compound & case & method & remark & log₁₀ of the uptake selectivity ratio, TiN(100) over SiO$_{2}$, at 150 °C & log₁₀ of the uptake selectivity ratio, TiN(100) over SiO$_{2}$, at 250 °C & log₁₀ of the uptake selectivity ratio, TiN(100) over SiO$_{2}$, at 350 °C \\
\hline
bare TiN(100) vs. a-SiO$_{2}$, σ(OH) = 4.1 nm⁻² & initial uptake of HfI4 with no inhibitor, precursor gas at 10 Pa & transition-state theory on optB88-vdW//r2SCAN+rVV10 (no better than guessing on published processes) & r2SCAN+rVV10 missed its lab check on sticking probabilities; first steps on ideal surfaces, not a film's selectivity; one patch of a glass that a learned potential made; the reference surface relaxed to a lower form; the slab has a lower form; this approach missed its lab check on selectivity; uptake on TiN(100) may be too high & 0.0 & 0.0 & 0.0 \\